| Compound | Space group | Method | Bulk modulus B_0 [GPa] |
|---|---|---|---|
| Mg₈ZnN₆ | P6₃/mcm | r2SCAN | 121 |
| MoCl₃ | P3̄1c | r2SCAN+U+rVV10 | 19 |
| KSrCeBiO₆ | P1̄ | r2SCAN | 116 |
| MnPd₅Ge | P4/mmm | r2SCAN | 158 |
| FeTa₃S₆ | P6₃22 | r2SCAN+U | 86 |
| SrTi2O5 | C2 | r2SCAN | 137 |
| AgZnGaTe₃ | C222₁ | r2SCAN+rVV10 | 50 |
| Mg₂In₂Te₅ | C2 | r2SCAN | 24 |
| FeCo₂B | Pnma | r2SCAN | 233 |
| La₄Ti₉Si₄O₃₀ | C2/m | r2SCAN | 150 |
| Ag₁₂Zn₁₁In₁₂HfSe₃₆ | P1 | r2SCAN+rVV10 | 52 |
| LaCu₄Si₂ | Cmmm | r2SCAN | 118 |